Computed values

Formula	Symmetry	Theory	Mean distance from Ca to its 8 nearest neighbours [Å]
SrCaCu3O5	Imm2, no. 44	PBEsol	2.522
BaCaPb2Ti4O12	Amm2, no. 38	PBE	2.532
double perovskite Ca2ZnWO6	-	LDA	2.457